Formula & Symmetry & Theory & Shear modulus of elasticity [GPa] & Young's modulus [GPa] \\
\hline
RbCa3Ge4 & Pmmn & r2SCAN & 23 & 56 \\